Computed values

DFT-r2SCAN run on InAsO3 in R3m finished: peak electromechanical coupling k² of the shear thickness mode = 20.2 %, largest effective transverse piezoelectric coefficient of a clamped film = 0.96 C/m2, energy-harvesting figure of merit FOM_max = 12.1 GPa
DFT-r2SCAN run on ordered Mg0.2Zn0.8Se in P3m1 finished: peak electromechanical coupling k² of the shear thickness mode = 0.5 %, largest effective transverse piezoelectric coefficient of a clamped film = 0.14 C/m2, energy-harvesting figure of merit FOM_max = 0.3 GPa
DFT-r2SCAN run on LiNbWO6 in P-421m finished: peak electromechanical coupling k² of the shear thickness mode = 3.1 %, largest effective transverse piezoelectric coefficient of a clamped film = 2.29 C/m2, energy-harvesting figure of merit FOM_max = 3.3 GPa
r2SCAN+U and HSE06 run on Sr3ZrV2O9 in C2 finished: peak electromechanical coupling k² of the shear thickness mode = 8.0 %, largest effective transverse piezoelectric coefficient of a clamped film = 1.94 C/m2, energy-harvesting figure of merit FOM_max = 6.3 GPa
r2SCAN+rVV10 and r2SCAN run on AgHg2AlSe4 in I-42m finished: peak electromechanical coupling k² of the shear thickness mode = 8.9 %, largest effective transverse piezoelectric coefficient of a clamped film = 0.70 C/m2, energy-harvesting figure of merit FOM_max = 2.8 GPa
DFT-r2SCAN run on Au2O3 in Fdd2 finished: peak electromechanical coupling k² of the shear thickness mode = 2.3 %, largest effective transverse piezoelectric coefficient of a clamped film = 0.34 C/m2, energy-harvesting figure of merit FOM_max = 2.1 GPa
DFT-r2SCAN run on MgZn2O3 in Cc finished: peak electromechanical coupling k² of the shear thickness mode = 11.8 %, largest effective transverse piezoelectric coefficient of a clamped film = 0.84 C/m2, energy-harvesting figure of merit FOM_max = 9.9 GPa
r2SCAN+U and HSE06 run on wurtzite CoO in P63mc finished: peak electromechanical coupling k² of the shear thickness mode = 6.8 %, largest effective transverse piezoelectric coefficient of a clamped film = 0.76 C/m2, energy-harvesting figure of merit FOM_max = 7.7 GPa
DFT-r2SCAN run on kurgantaite (SrCaB5O9Cl·H2O) finished: peak electromechanical coupling k² of the shear thickness mode = 11.9 %, largest effective transverse piezoelectric coefficient of a clamped film = 1.90 C/m2, energy-harvesting figure of merit FOM_max = 24.2 GPa
r2SCAN+U and HSE06 run on ZnV3O8 in Iba2 finished: peak electromechanical coupling k² of the shear thickness mode = 0.6 %, largest effective transverse piezoelectric coefficient of a clamped film = 0.36 C/m2, energy-harvesting figure of merit FOM_max = 1.3 GPa
DFT-r2SCAN run on RhPS in Pca21 finished: peak electromechanical coupling k² of the shear thickness mode = 0.2 %, largest effective transverse piezoelectric coefficient of a clamped film = 0.25 C/m2, energy-harvesting figure of merit FOM_max = 0.37 GPa
DFT-r2SCAN run on Cd2Ge2AsP3 in C2 finished: peak electromechanical coupling k² of the shear thickness mode = 0.2 %, largest effective transverse piezoelectric coefficient of a clamped film = 0.14 C/m2, energy-harvesting figure of merit FOM_max = 0.2 GPa
DFT-r2SCAN run on Ba3ZnTiWO9 in P63mc finished: peak electromechanical coupling k² of the shear thickness mode = 1.0 %, largest effective transverse piezoelectric coefficient of a clamped film = 0.38 C/m2, energy-harvesting figure of merit FOM_max = 0.71 GPa
PBEsol+U run on NiRhTeO6 in P42nm finished: peak electromechanical coupling k² of the shear thickness mode = 1.4 %, largest effective transverse piezoelectric coefficient of a clamped film = 0.64 C/m2, energy-harvesting figure of merit FOM_max = 2.5 GPa
r2SCAN+rVV10 and r2SCAN run on BiGaTe in Pm finished: peak electromechanical coupling k² of the shear thickness mode = 2.3 %, largest effective transverse piezoelectric coefficient of a clamped film = 0.20 C/m2, energy-harvesting figure of merit FOM_max = 0.43 GPa
DFT-r2SCAN run on CuPN2 in I-42d finished: peak electromechanical coupling k² of the shear thickness mode = 0.3 %, largest effective transverse piezoelectric coefficient of a clamped film = 0.19 C/m2, energy-harvesting figure of merit FOM_max = 0.4 GPa
DFT-r2SCAN run on Hf2ZrNi4Sb4 in I-42m finished: peak electromechanical coupling k² of the shear thickness mode = 0.0 %, largest effective transverse piezoelectric coefficient of a clamped film = 0.04 C/m2, energy-harvesting figure of merit FOM_max = 0.01 GPa
DFT-r2SCAN run on hexagonal CaAl2O4 finished: peak electromechanical coupling k² of the shear thickness mode = 6.2 %, largest effective transverse piezoelectric coefficient of a clamped film = 0.29 C/m2, energy-harvesting figure of merit FOM_max = 1.0 GPa
DFT-r2SCAN run on AgSc5S8 in F-43m finished: peak electromechanical coupling k² of the shear thickness mode = 0.2 %, largest effective transverse piezoelectric coefficient of a clamped film = 0.09 C/m2, energy-harvesting figure of merit FOM_max = 0.07 GPa
DFT-r2SCAN run on SrNbVO6 in P3 finished: peak electromechanical coupling k² of the shear thickness mode = 2.2 %, largest effective transverse piezoelectric coefficient of a clamped film = 0.64 C/m2, energy-harvesting figure of merit FOM_max = 1.7 GPa
r2SCAN+rVV10 and r2SCAN run on WMoTe3Se in P3m1 finished: peak electromechanical coupling k² of the shear thickness mode = 0.0 %, largest effective transverse piezoelectric coefficient of a clamped film = 0.02 C/m2, energy-harvesting figure of merit FOM_max = 0 GPa
r2SCAN+rVV10 and r2SCAN run on Sr2MgP2 in Cmc21 finished: peak electromechanical coupling k² of the shear thickness mode = 4.9 %, largest effective transverse piezoelectric coefficient of a clamped film = 0.56 C/m2, energy-harvesting figure of merit FOM_max = 2.6 GPa
DFT-r2SCAN run on Ag2Ga2TeS3 in C2 finished: peak electromechanical coupling k² of the shear thickness mode = 3.6 %, largest effective transverse piezoelectric coefficient of a clamped film = 0.35 C/m2, energy-harvesting figure of merit FOM_max = 1.3 GPa
DFT-r2SCAN run on MnAlSi in I4mm finished: peak electromechanical coupling k² of the shear thickness mode = 3.1 %, largest effective transverse piezoelectric coefficient of a clamped film = 1.60 C/m2, energy-harvesting figure of merit FOM_max = 7.0 GPa
r2SCAN+U+rVV10 and HSE06 run on InVSbF6 in P3 finished: peak electromechanical coupling k² of the shear thickness mode = 16.8 %, largest effective transverse piezoelectric coefficient of a clamped film = 1.07 C/m2, energy-harvesting figure of merit FOM_max = 7.4 GPa
DFT-r2SCAN run on Li6PS5I in Cc finished: peak electromechanical coupling k² of the shear thickness mode = 6.8 %, largest effective transverse piezoelectric coefficient of a clamped film = 0.33 C/m2, energy-harvesting figure of merit FOM_max = 1.5 GPa
DFT-r2SCAN run on NaH2PO4·H2O in Pna21 finished: peak electromechanical coupling k² of the shear thickness mode = 0.6 %, largest effective transverse piezoelectric coefficient of a clamped film = 0.06 C/m2, energy-harvesting figure of merit FOM_max = 0.08 GPa
r2SCAN+U and HSE06 run on MnCr2SnO6 in R3 finished: peak electromechanical coupling k² of the shear thickness mode = 2.6 %, largest effective transverse piezoelectric coefficient of a clamped film = 0.56 C/m2, energy-harvesting figure of merit FOM_max = 3.1 GPa
r2SCAN+rVV10 and r2SCAN run on AgInTeSe in I212121 finished: peak electromechanical coupling k² of the shear thickness mode = 2.0 %, largest effective transverse piezoelectric coefficient of a clamped film = 0.22 C/m2, energy-harvesting figure of merit FOM_max = 0.4 GPa
DFT-r2SCAN run on Sr3CaHf4O12 in Pm finished: peak electromechanical coupling k² of the shear thickness mode = 0.2 %, largest effective transverse piezoelectric coefficient of a clamped film = 0.40 C/m2, energy-harvesting figure of merit FOM_max = 0.61 GPa
DFT-r2SCAN run on CaY2ZrO6 in R3 finished: peak electromechanical coupling k² of the shear thickness mode = 0.6 %, largest effective transverse piezoelectric coefficient of a clamped film = 0.20 C/m2, energy-harvesting figure of merit FOM_max = 0.3 GPa
DFT-r2SCAN run on Cu4TiTe4 in I-42m finished: peak electromechanical coupling k² of the shear thickness mode = 0.4 %, largest effective transverse piezoelectric coefficient of a clamped film = 0.12 C/m2, energy-harvesting figure of merit FOM_max = 0.13 GPa